Computed values

Q: What does perturbation theory (r2SCAN) give for AcGaAlH (space group P3m1) (temperature: 300, bands: hse06, carriers: holes, doping: 19)?
A: The electronic permittivity, as AMSET was given it is 27.1.

Task: estimate the r2SCAN+rVV10 result for ScHf$_2$Os$_3$Si$_3$ (space group Amm2).
Answer: theoretical band gap 0.00 eV

Q: What does r2SCAN give for Cs$_4$Na$_3$Ac$_7$O$_{14}$ (space group P3m1) (remark: without LO-TO splitting)?
A: The highest zone-center phonon frequency is 485 cm-1.

Q: What does r2SCAN give for MgHfH$_4$ (space group P4/mmm)?
A: The net magnetic moment is 0.00 μB/atom.

Q: What does PBEsol give for NiCuZn (space group Imm2)?
A: The volume is 11.5 Å³/atom.

Task: estimate the r2SCAN result for CrThGeO$_7$ (space group R3m).
Answer: static dielectric constant 7.1

Q: What does r2SCAN give for γ-TiFeH$_2$ (space group Cmmm)?
A: The largest atomic moment is 1.71 μB, the magnetisation is 0.00 T, the size of the spin polarisation at Fermi level is 0.0 % and the lead of parallel spins over the best other order is -108 meV per magnetic atom.

Q: What does the learned potential PET-MAD, at its own relaxed structure and not DFT's give for NaPbSb (space group P6$_3$mc)?
A: The volume in a learned potential, at its own relaxed structure is 32.31 Å³ per atom, the formation energy in a learned potential, at its own relaxed structures is -0.341 eV per atom and the energy above rivals in a learned potential, at its own relaxed structures is -43 meV per atom.